DFT results

When NiAl (CsCl prototype), Σ3 (112)[1-10] symmetric tilt grain boundary, Mo on Al site (substituting for Al 3.6 Å from the boundary plane, one solute atom per 0.80 nm²) is calculated with r2SCAN meta-GGA (remark: not checked against measurements), the E_seg vs. substitutional solute in bulk NiAl (E_seg < 0: segregation favored) is -0.04 eV.